DFT results

cobalt antimonide Co$_3$Sb (Pm-3m, No. 221)
functional: revTPSS
E$_f$: 0.00 eV atom⁻¹

W$_4$S$_2$Te$_3$Se$_3$ (Pm, No. 6)
functional: DFT-LDA
remark: doubtful: it includes the strain energy of another functional's geometry
E$_f$: -0.43 eV atom⁻¹

LaNi$_3$PtAl$_6$ intermetallic (Amm2, No. 38)
functional: r2SCAN+rVV10
E$_f$: -0.71 eV atom⁻¹

ZrMo$_3$S$_7$Te (P3m1, No. 156)
functional: rev-vdW-DF2
E$_f$: -0.98 eV atom⁻¹